[r²SCAN+rVV10] Ti3Te (space group Pm-3m) (remark: doubtful: it includes the strain energy of another functional's geometry): energy relative to the Pm-3n phase = 49.22 meV/atom